According to DFT (PBEsol), a vacancy on Si's site in 4H-SiC in P63mc (4H polytype, hexagonal (h) Si site, charge +2) (remark: from a small supercell, whose images affect the defect strongly; a lower structure may have been missed; this charge state may not be the stable one) has a distance of the 4 nearest-neighbour C atoms from the vacant lattice site of 2.13 angstrom.
At the hybrid DFT (HSE06) level, a vacancy on C's site in C in Fd-3m (charge +2) (remark: from a small supercell, whose images affect the defect strongly; a lower structure may have been missed; this charge state may not be the stable one) shows a distance of the 4 nearest-neighbour C atoms from the vacant lattice site of 1.69 angstrom.